Calculations on VZrTaO6 in No. 102 (at the lattice parameters of VRuTaO6) with HSE06 yield a calculated band gap of 2.54 eV.